pristine platinum (111) substrate, surface Pt atom (bonded to 9 Pt, and to O of the adsorbate; 0.1 Å above the adsorbate-free surface's top heavy atom; one of 3 alike) beside intact adsorbed RuO4, coverage 0.94 per nm²
functional: r2SCAN on r2SCAN+rVV10 geometries
ground-state partial charge on Pt from Bader analysis: 0.19 e
Bader charge on Pt in the core-hole state, including the charge of the hole: 0.20 e